Formula, System, Theory, Apparent activation energy relative to the gas-phase reactant [eV]
the reaction Ru(C2H5)Cp(CO)2* → RuCp(CO)2* + C2H5* on Ru(10-15) precovered with 8.9 NH per nm², 1.69 nm² cell, RPBE//rev-vdW-DF2, 3.12